DFT results

hydroxylated (101) face of α-cristobalite SiO₂ with 4.9 OH nm⁻² present as single silanols, those unreacted O-H bonds that were held in place (5 per cell) around the step O-H* + Hf(MeCp)2Me(OMe) → O-Hf(MeCp)Me(OMe)* + MeCpH, lateral cell size 1.6 nm²; finite-field PBEsol (remark: not checked against measurements; each bond is taken as a local mode); ΣI_IR of their stretches (before the step, E ∥ surface normal): 35 km/mol